Computed values

tantalum nitride (TaN) (P6̄m2, #187) (WC-type structure, in hydrostatic tension) was studied in r²SCAN (remark: past the first instability in r2SCAN), where its distance between the Ta-N neighbours that the load stretches most (at 12% mean linear strain) equals 2.488 Å, its distance between the Ta-N neighbours that the load stretches most (at 14% mean linear strain) equals 2.532 Å, its distance between the Ta-N neighbours that the load stretches most (at 16% mean linear strain) equals 2.575 Å, its distance between the Ta-N neighbours that the load stretches most (at 18% mean linear strain) equals 2.619 Å and its distance between the Ta-N neighbours that the load stretches most (at 20% mean linear strain) equals 2.662 Å.